compound  space group  system  theory  result  experimental value
monoclinic OsDy₃Si₃  C2/m  -  r2SCAN  density 8.98 g/cm³; energy above competing phases 1 meV/atom; states at Fermi level 0.44 per eV per atom  -
Zr3InC2  P63/mmc  -  r2SCAN  density 6.86 g/cm³; energy above competing phases -14 meV/atom; cohesive energy 6.70 eV/atom; states at Fermi level 0.25 per eV per atom  -
MnNb3Se8  P-6m2  -  r²SCAN+rVV10  density 6.08 g/cm³; energy above competing phases 32 meV/atom; cohesive energy 4.68 eV/atom; states at Fermi level 0.35 per eV per atom  -
monoclinic GaY₆Se₂S₃  C2/m  -  r²SCAN+rVV10  density 5.23 g/cm³; energy above competing phases 10 meV/atom; cohesive energy 5.64 eV/atom; states at Fermi level 0.34 per eV per atom  -
tetragonal ZnCa₂Sr  P4mm  -  r2SCAN  density 2.69 g/cm³; energy above competing phases 31 meV/atom; cohesive energy 1.96 eV/atom; states at Fermi level 0.93 per eV per atom  -
monoclinic TaBi₇Sb₂₄Se₄₈  Cm  -  r²SCAN+rVV10  density 6.12 g/cm³; energy above competing phases 51 meV/atom; cohesive energy 3.08 eV/atom; states at Fermi level 0.04 per eV per atom  -
cubic IrCo₇  Fm3̄m  -  r2SCAN  density 10.91 g/cm³; energy above competing phases 12 meV/atom; cohesive energy 5.01 eV/atom; states at Fermi level 0.68 per eV per atom  -
triclinic SnZr₃O₈  P1  -  r2SCAN  density 6.07 g/cm³; energy above competing phases 33 meV/atom; cohesive energy 6.83 eV/atom  -
monoclinic VCaSi₂O₆  C2/c  -  r²SCAN+U  density 3.57 g/cm³; energy above competing phases -10 meV/atom  -
Sr3Cu2Sc2O5S2  I4/mmm  -  r2SCAN  density 4.83 g/cm³; energy above competing phases 44 meV/atom; cohesive energy 5.60 eV/atom  -
orthorhombic Au₁₅Ag₂₀Cr  Pmm2  -  r2SCAN  density 13.74 g/cm³; energy above competing phases 26 meV/atom; cohesive energy 3.17 eV/atom; states at Fermi level 0.23 per eV per atom  -
Ag8In8AsTe7Se8  C2  -  HSEsol  density 5.97 g/cm³; energy above competing phases 46 meV/atom  -
La11V12O36  P1  -  r²SCAN+U  density 6.31 g/cm³; energy above competing phases 12 meV/atom  -
triclinic In₃ZnAsSe₄  P1  -  r²SCAN+rVV10  density 5.42 g/cm³; energy above competing phases 6 meV/atom; cohesive energy 3.26 eV/atom  -
orthorhombic Mo₃Nd₂O₁₂  Pbcn  -  r2SCAN  density 3.28 g/cm³; energy above competing phases 45 meV/atom  Mo3Nd2O12 (C2/c): density 5.14 g/cm³
Ba4In6O13  Iba2  -  r2SCAN  density 6.61 g/cm³; energy above competing phases 32 meV/atom; cohesive energy 4.78 eV/atom  -
triclinic ZnCu₂GeTe₂S₂  P1  no spin  r²SCAN+rVV10  density 5.46 g/cm³; cohesive energy 3.50 eV/atom  -
Ti5Sn2N3  R-3m  -  r2SCAN  density 6.48 g/cm³; energy above competing phases 26 meV/atom; cohesive energy 5.73 eV/atom; states at Fermi level 0.67 per eV per atom  -
monoclinic Dy₂Tb₃S₆  C2/m  -  r2SCAN  density 6.57 g/cm³; energy above competing phases 2 meV/atom; states at Fermi level 0.35 per eV per atom  -
orthorhombic ZnSiAsP  I2₁2₁2₁  -  r2SCAN  density 4.11 g/cm³; energy above competing phases 8 meV/atom  -
orthorhombic GaBeCuSe₃  C222₁  -  r2SCAN  density 5.19 g/cm³; energy above competing phases 25 meV/atom; cohesive energy 3.69 eV/atom  -
orthorhombic potassium metavanadate (KVO₃)  Pbcm  -  r2SCAN  density 2.93 g/cm³; energy above competing phases -19 meV/atom; cohesive energy 5.35 eV/atom  density 2.9 g/cm³ (orthorhombic, directly measured)
orthorhombic ScCuBaTe₃  Cmcm  -  r2SCAN  density 5.88 g/cm³; energy above competing phases -23 meV/atom; cohesive energy 4.16 eV/atom  -
rhombohedral Sc₂Se₂S  R3̄m  -  rev-vdW-DF2  density 4.11 g/cm³; energy above competing phases 64 meV/atom  -